Computed values

crystal & case & method & remark & result \\
\hline
(2×1)-reconstructed Si(100) with OH/H-capped dimers (one of each per dimer, every OH on the same side of the row) after OH→F exchange of 3.4 per nm² & lateral cell area of 1.18 nm² & r²SCAN+rVV10 & - & mean Bader charge before the modification (surface Si bonded to 1 F of the added atoms) 0.78 e; mean Bader charge after the modification (surface Si bonded to 1 F of the added atoms) 0.83 e; mean length of the intact back bonds to Si before the modification (surface Si bonded to 1 F of the added atoms) 2.378 Å; mean length of the intact back bonds to Si after the modification (surface Si bonded to 1 F of the added atoms) 2.375 Å \\
F⁻ + CCl$_2$⁺ ion-pair channel of gas-phase CFCl$_2$ under electron impact & - & B2GP-PLYP-D3(BJ)//ωB97X-D3(BJ) & not checked against measurements & thermochemical threshold energy at 0 K 9.86 eV \\